Calculated properties

At the RPBE on r2SCAN geometries level, Cd impurity in trinickel silicide (Ni₃Si) in Pm3̄m (chemical potentials bounded by the elemental phases or spontaneous vacancy formation, competing compounds not considered) (remark: the same calculation in r2SCAN missed its lab check; this route is in doubt) shows an equilibrium E_a for Ni-vacancy-assisted diffusion from the ground-state site, Ni-rich of 3.22 eV and a Si-rich equilibrium activation enthalpy of diffusion via V_Ni, with its most stable site as the zero of energy of 1.53 eV.
At the RPBE on r2SCAN geometries level, dissolved Re in Ni2Si in Pnma (rich limits set by the pure elements or spontaneous vacancies, ignoring other compounds) (remark: the same calculation in r2SCAN missed its lab check) shows an equilibrium E_a for Ni-vacancy-assisted diffusion from the ground-state site, Ni-rich of 2.69 eV and a Si-rich equilibrium activation enthalpy of diffusion via V_Ni, with its most stable site as the zero of energy of 1.92 eV.